First-principles data

- AlVO4 (F-43m, No. 216): GW (G₀W₀@PBE) calculated band gap 6.48 eV
- AgCu2Al2 (Cm, No. 8): r2SCAN lattice parameter a 8.961 angstrom, unit cell dimension b 3.359 angstrom, lattice parameter c 6.404 angstrom, density 6.924 g/cm3, average nearest-neighbour interatomic distance 2.559 angstrom, conventional unit-cell parameter β 134.0 degrees